PBE+U gives GeSi2O6 (C222) a theoretical band gap of 4.61 eV. HSE06@PBE gives LaYTa2O8 (P2) a theoretical band gap of 5.89 eV. DFT (PBEsol) predicts that K2As2SnS6 (P-3) has a static dielectric constant of 12.1. EAM (force field) gives CoNiCu (Imm2) (+3% biaxial strain in the (100) plane, other dimensions held) an energy relative to the unstrained cell of 20.45 meV/atom and a mean in-plane stress, positive in tension of 8.580 GPa. r²SCAN+D3(BJ) predicts that a sheet of Sb2SSeI2 (-3% biaxial strain in its plane) has a mean electron effective mass of 0.57 m_e. DFT (PBEsol) predicts that NbMo3N4 (P2/m) has a density of states within about 0.2 eV of the Fermi level of 0.483 states/eV per atom. DFT (PBEsol) predicts that Ca5OS4 (I4/mmm) (on the lattice of Pb5OS4) has a mean distance to the nearest neighbour of 2.695 Å and a mean distance from the Ca site to its first shell of neighbours of 2.849 Å. MACE-MPA-0 (machine-learned potential) predicts that In2GaPAs2 (Imm2) (+1% biaxial strain in the (100) plane) has a lowest optical phonon at the zone centre (negative if imaginary) of 57.48 cm⁻¹.